Calculated properties

With r2SCAN with half a core hole, we obtain for an O atom (neighbours Ga at 1.81 Å (which has 4 O), Ga at 1.82 Å (4 O), Zn at 1.96 Å (4 O)) in amorphous InGaZnO4 (pristine structure from quench run 3, 1 eV line broadening, absolute energy scale set by the measured peak of ZnO) (remark: such values missed their lab check; a learned potential made the glass) an onset of the O K-edge absorption (where the cross-section reaches 0.25 Mb) of 533.08 eV, a centroid of the O K-edge absorption (over 528 to 548 eV) of 539.45 eV, a peak energy of the O K-edge absorption (1st of 2 peaks) of 536.3 eV and a peak energy of the O K-edge absorption (2nd of 2 peaks) of 539.3 eV.